DFT results

## Cu2O(100) with 5.6 bridging OH per nm² (a model of copper's native oxide) versus methylated amorphous SiO2 (a model of SiOCH), with 2.8 Si-CH3 and 1.4 OH per nm², initial uptake of bis(ethylcyclopentadienyl)ruthenium after the inhibitor (dimethylamino)trimethylsilane (100 Pa; a layer with a one-molecule gap in each cell wherever it stays, which leaves SiOCH with none), precursor at 10 Pa
transition-state theory on optB88-vdW//r²SCAN+rVV10 (no better than guessing on published processes) results
remark: r2SCAN+rVV10 missed its lab check on sticking probabilities; first steps on ideal surfaces, not a film's selectivity; one patch of a glass that a learned potential made; the slab may have a lower form; this approach missed its lab check on selectivity; uptake on SiOCH may be too high; uptake on oxidised Cu is rough
log₁₀(r(oxidised Cu)/r(SiOCH)), T = 250 °C: 2.6
log₁₀(r(oxidised Cu)/r(SiOCH)), T = 350 °C: 1.3